DFT results

CuIn (space group I4/m), (100) surface, 14.1 Å film
functional: r²SCAN+SOC
density of states within about 0.2 eV of the Fermi level: 0.375 states/eV per atom

ordered IrIn$_{0.5}$Ga$_{0.5}$ (1 1 0) surface (space group #123), 8.4 Å film
functional: r²SCAN+SOC
density of states within about 0.2 eV of the Fermi level: 0.632 states/eV per atom

Co$_4$Rh$_3$ (11$\bar{2}$0) surface (space group #166), 6.5 Å film
functional: GAM
density of states within about 0.2 eV of the Fermi level: 1.199 states/eV per atom
largest spin moment on one atom: 2.087 μB

SnPd$_6$Ca$_2$ (0001) surface (space group #164), 17.9 Å film
functional: PBEsol
density of states within about 0.2 eV of the Fermi level: 0.365 states/eV per atom